DFT results

According to r2SCAN+rVV10, a surface Si atom (bonded to 3 Si, and to Al of the adsorbate; 0.4 Å below the adsorbate-free surface's top heavy atom) beside intact adsorbed AlCl3 on adsorbate-free Si(100) with buckled Si-Si dimers in a p(2×2) arrangement (adsorbed at an areal density of 0.85/nm²) has a shortest Si-Si bond distance of 2.34 Å, a maximum Si–Si bond length of 2.39 Å and a length of the Si-Al bond to the adsorbed species of 2.40 Å.